Task: estimate the HSE06 result for Hf on Y's site next to N on O's site in cubic Y2O3 [Ia-3] (charge +1, spin 1/2, on the Y site with 6 O at a mean 2.28 Å, about C1 symmetry, nucleus: O with 1 Hf at 2.17 Å and 3 Y at 2.30 to 2.33 Å, 2.77 Å from the atom with the most spin).
Answer: smallest-magnitude principal value of the ¹⁷O hyperfine tensor -3.24 MHz, principal component of A(¹⁷O) with the second-largest magnitude -3.34 MHz, largest-magnitude principal value of the ¹⁷O hyperfine tensor -23.0 MHz and A$_{iso}$^core(¹⁷O) 5.26 MHz

Task: estimate the HSE06-D3(BJ)//r²SCAN+rVV10 result for the reaction In-O-H* + SiCl4 → In-O-SiCl3* + HCl (next cycle's ligand exchange; following O-H* + InMe3 → O-InMe2* + CH4 and then O-InMe2* + H2O → O-InMe(OH)* + CH4 and then O-InMe(OH)* + H2O → O-In(OH)2* + CH4; the grafted In is bonded to one O and one OH of the surface) on α-cristobalite SiO$_2$(101) with a single-silanol density of 4.9 nm⁻² (cell area 1.63 nm²) (remark: not checked against measurements; the starting surface has a lower form).
Answer: adsorption energy E$_{ads}$ of the reactant (negative = exothermic) -0.58 eV and E$_{rxn}$ at the preferred site among those considered (non-interacting reactants to non-interacting products) -0.72 eV

Q: What does PBEsol give for Hf diffusion along the Σ5 (210)[001] symmetric tilt grain boundary in fcc Rh (remark: the same calculation in r2SCAN missed its lab check; may depend on the cell's width)?
A: The total activation energy for diffusion along [001] is 2.47 eV, the change in diffusion activation energy from bulk to boundary (direction of lowest activation energy) is -1.40 eV and the activation energy in the easiest direction minus the bulk value, plus the segregation energy is -2.00 eV.

Q: What does HSE06 give for Li on Zn's site next to a vacancy of Zn in wurtzite ZnO [P63mc] (charge -1, spin 1, about C1 symmetry, nucleus: O with 3 Zn at 2.00 to 2.02 Å, 3.68 Å from the atom with the most spin)?
A: The p-projected spin magnetization within the atom's PAW sphere is 0.679 electrons.

Task: estimate the r²SCAN result for an Ir substitutional on Ga (IrGa) in GaAs (net charge +2 e).
Answer: mean QTAIM charge q(As) of 4 atoms 2.4 Å from the centre of the defect -0.34 e and mean QTAIM charge q(Ga) of 11 atoms 4.0 Å from the centre of the defect 0.65 e

Q: What does r²SCAN+rVV10 give for the reaction O-Zr(C5H5)(NMe2)2* + OH → O-Zr(C5H5)(NMe2)(OH)* + NMe2 (ligand's substitution by a radical; following O-H* + ZrCp(NMe2)3 → O-Zr(C5H5)(NMe2)2* + HNMe2; the grafted Zr is bonded to two O of the surface) on hydroxylated monoclinic ZrO2(-111), with 4.5 bridging OH per nm² (1.33 nm² cell)?
A: The Zr–O distance for the bond formed in the reaction, in the product is 2.13 Å.

Q: What does PBEsol give for an interstitial As atom (As$_{\mathrm{i}}$) in zinc-blende BP [F$\bar{4}$3m, no. 216] (net charge +1 e) (remark: from a small supercell, whose images affect the defect strongly)?
A: The interatomic distance r_As–P (2nd nearest P) is 2.42 Å, the bond-stretching force constant between arsenic and its 2nd closest phosphorus atom is 6.9 eV/Å², the arsenic–phosphorus separation for the 3rd to 4th closest neighbouring phosphorus atoms is 2.59 Å and the k$_{stretch}$(As–P) for the 3rd–4th nearest P is 3.9 eV/Å².

Task: estimate the r²SCAN+rVV10 result for the reaction Nb-O + HF → Nb-F + H-O of one molecule with one Nb-O bond in Nb$_2$O$_5$ (amorphous) (minimum over the sampled bonds of this type) (remark: this method missed its lab check on reaction energies; a learned potential made the glass; the search is unsure in glasses with a metal; the attacked bond doesn't fully break).
Answer: reaction energy ΔE referenced to the isolated molecule and the bare glass, negative if favorable -1.71 eV